First-principles data

IrGaCa2O6 (space group P21/c, No. 14); r2SCAN; net magnetization 0.00 Bohr magnetons per atom
C16H11NOS2 (space group P-1, No. 2); r2SCAN+rVV10; distance to the convex hull 221 meV per atom; cohesive energy 5.26 eV per atom; mass density 1.52 g/cm3
LiClO4 (space group Pnma, No. 62); r2SCAN; mh* along a 2.0 mₑ; hole effective mass along the c axis 3.2 mₑ; hole effective mass along b 19 mₑ
C20H26CdN4O12S2 (space group P-1, No. 2); r2SCAN+rVV10; me* (2° from [100]) 13 mₑ
DyFe4Al8 (space group I4/mmm); r2SCAN; μ_Dy (excl. 4f moments) -0.10 μ_B; μ_Fe (excl. 4f moments) 2.00 μ_B
C9H7Mo2N7O6 (space group P-1, No. 2); r2SCAN+rVV10; DOS effective mass md* of the conduction band 7.1 mₑ; effective conduction band density of states (300 K) 4.8e+20 cm⁻³; energy separation to the next conduction band 0.08 eV; hole DOS effective mass 17 mₑ; hole effective density of states (Nv) at 300 K 1.8e+21 cm⁻³; energy separation between the two highest valence bands 0.28 eV
D024 Pd3Hf (space group P63/mmc, No. 194); r2SCAN; shear modulus μ 90.3 GPa; elastic modulus (E) 235 GPa; Poisson's ratio ν 0.30; mass density 13.1 g/cm3; bulk modulus of elasticity 196 GPa; elastic anisotropy (universal index) 0.10
GaPo (space group P-6m2, No. 187); r2SCAN+rVV10; formation energy from the elements -0.24 eV per atom
CH4LiN3 (space group P21/c); r2SCAN+rVV10; conduction-band effective mass 0.93 mₑ
Rb3VCl6 (space group C2/c); r2SCAN+U+rVV10 shifted to the HSE06 gap; static index of refraction (electronic only) 1.69; high-frequency dielectric constant ε∞ 2.85; refractive index at 589 nm 1.72; long-wavelength birefringence 0.011; optical birefringence at 589 nm 0.014; Abbe value 31
Nb2Hf2C3 (space group C2/m, No. 12); r2SCAN; maximum ρλ over the transport axes 25.3 ×10⁻¹⁶ Ω m²
HoSbO4 (space group P21/c, No. 14); r2SCAN; formation energy from the elements -2.66 eV per atom